Simulation summary

We ran optB88-vdW//r2SCAN+rVV10 on the reaction Hf(NMe2)4 → HfC8H24N4(H)* (in which the surface's O-H bond parts, with what it took from the surface in brackets; Hf(NMe2)4 = tetrakis(dimethylamido)hafnium) at a full inhibitor layer of aniline (bound by aniline + OH* → C6H6N* + H2O; 4.2 per nm²) on amorphous HfO2 with 6.7 OH per nm² (1.19 nm² cell) (remark: not checked against measurements; a product has no bond to the surface, and might desorb; one patch of a glass that a learned potential made) and found that its reaction energy from the separated reactants to the adsorbed products is -0.79 eV.
When Zr on W's site beside a vacancy of Se in free-standing monolayer 2H-WSe2 is calculated with r2SCAN+rVV10 (remark: such values missed their lab check), the charge-state transition level (+/0) referenced to the VBM is -0.23 eV, the charge-state transition level (+/0) under the CBM is 1.93 eV, the Fermi-level position of the +1/0 charge-state transition, with the vacuum level as zero is -5.58 eV, the charge-state transition level (0/-) referenced to the VBM is 0.53 eV, the charge-state transition level (0/-) under the CBM is 1.18 eV and the Fermi-level position of the 0/-1 charge-state transition, with the vacuum level as zero is -4.82 eV.
We ran RPBE ΔSCF on r2SCAN+rVV10 geometries on a C atom (bonded to 3 H and Al, and to Ru of the surface) of intact adsorbed AlMe3 on Ru(0001) with one hcp-bound O atom per four top-layer Ru atoms (2×2 periodicity) (adsorbed at an areal density of 0.99/nm²) (remark: not checked against measurements; partly dissociated, with a bond stretched by over 18%; at best metastable, as a reacted form is lower) and found that its C 1s binding energy shift relative to C bonded to 3 H and Al in gas-phase trimethylaluminum, with the work function of the adsorbate-free surface added is -0.84 eV.
When gaseous MoCl6 (name: molybdenum hexachloride) is calculated with ωB97M-V//ωB97X-D3(BJ) (remark: not checked against measurements; far from the other functionals), the AIE (cation rearranges) is 8.73 eV, the vertical EA is 4.88 eV, the adiabatic EA is 5.13 eV and the E(neutral) − E(anion) at the anion's equilibrium geometry is 5.21 eV.
We ran DD-RSH-CAM on a substitutional Re atom in Si-I and found that its lowest value of q among the stable charge states is -1 e.
When AlCl3 adsorbate on non-crystalline InGaZnO4 with an areal density of 6.9 OH groups per nm² (intact molecule, surface coverage 0.86 nm^-2) is calculated with ωB97M-V//r2SCAN+rVV10 (remark: not checked against measurements; one small patch, and a learned potential made the glass; the surface is metastable, as it has a lower form; a bond of the surface opens), the adsorption energy with respect to 1/2 Al2Cl6(g) is -2.28 eV.
When the reaction O-[C6H15Si]* + Ru(EtCp)2 → O-Ru(EtCp)* + [C6H15Si]EtCp (Ru(EtCp)2 = bis(ethylcyclopentadienyl)ruthenium) at a full inhibitor layer of (tert-butyl)(dimethylamino)dimethylsilane (bound by SiMe2(tBu)(NMe2) + H* → SiC6H15* + C2H7N; 0.7 per nm²) on methylated amorphous SiO2 with 2.8 × 10¹⁴ Si-CH3/cm² and 1.4 × 10¹⁴ OH/cm² (SiOCH model) (10 Pa gas pressure, 1.45 nm² cell) is calculated with transition-state theory on optB88-vdW//r2SCAN+rVV10 (remark: not checked against measurements; a structure isn't fully relaxed; from a constrained structure, not a true saddle; one patch of a glass that a learned potential made; the slab may have a lower form; with estimated vibrations), the base-10 logarithm of the unimolecular rate constant from the adsorbed state in s⁻¹ at 250 °C is -19.7.
We ran RPBE on rescaled r2SCAN geometries on vacancy-trapped phosphorus in cubic W in Im-3m (remark: not checked against measurements) and found that its common logarithm of the vacancy content per matrix atom that puts half of the P in P–vacancy complexes at 100 °C is -100.6, its common logarithm of the vacancy content per matrix atom that puts half of the P in P–vacancy complexes at 400 °C is -56.2 and its common logarithm of the vacancy content per matrix atom that puts half of the P in P–vacancy complexes at 800 °C is -35.7.